Simulation summary

formula & symmetry & lab value & functional & electronic permittivity by r2SCAN \\
\hline
La4Ti2SnO12 & R-3, rhombohedral & - & r2SCAN & 5.07 \\
ordered Mg0.5Zn0.5S & Pna2_1, orthorhombic & - & r2SCAN & 4.49 \\
Mg2Cd2TeSe3 & P-4m2 & - & r2SCAN & 5.52 \\
ScInTe3 & Cmc2_1, orthorhombic & - & r2SCAN & 9.04 \\
copper aluminum ditelluride & I-42d, tetragonal & - & r2SCAN & 8.57 \\
tetragonal thallium indium ditelluride & I4/mcm, tetragonal & - & r2SCAN & 10.58 \\
defect chalcopyrite cadmium indium telluride & I-4, tetragonal & - & r2SCAN & 8.21 \\
LaRhTeO6 & P-31c, trigonal & - & r2SCAN & 4.60 \\
MgHgF4 & P21/c & - & r2SCAN & 2.64 \\
CdZn2S3 & Cc, monoclinic & - & r2SCAN & 5.48 \\
calcium ferrite-type MgAl2O4 & Pnma & MgAl2O4 (Fd-3m): electronic permittivity = 2.95 (square of refractive index, labelled sodium D line) & r2SCAN & 3.09 \\
ordered Mg0.5Cd0.5Te0.5S0.5 & R3m, rhombohedral & - & r2SCAN & 5.54 \\
YMoN3 & Pna2_1, orthorhombic & - & r2SCAN & 11.33 \\
Zn4V2O9 & P2_1, monoclinic & - & r2SCAN & 4.27 \\
CuZn2GaTe4 & I-42m, tetragonal & - & r2SCAN & 9.37 \\
Ga2Sb2C4N2H16S7 & C2/c & - & r2SCAN & 4.26 \\
CuZn3InS5 & P1, triclinic & - & r2SCAN & 6.22 \\
monocalcium aluminate & Cmcm, orthorhombic & - & r2SCAN & 3.35 \\
LiHfON & P4/mmm, tetragonal & - & r2SCAN & 14.22 \\
yttrium heptatantalate & P-6c2, hexagonal & - & r2SCAN & 5.06 \\
Ta2O2(Se2O5)(SeO3)2 & Pc & - & r2SCAN & 4.30 \\
Hf3ZrO8 & I-42m & - & r2SCAN & 4.81 \\
ordered AgGaSe0.5S1.5 & C2, monoclinic & - & r2SCAN & 6.58 \\
Zn2VN3 & Cmc21 & - & r2SCAN & 8.09 \\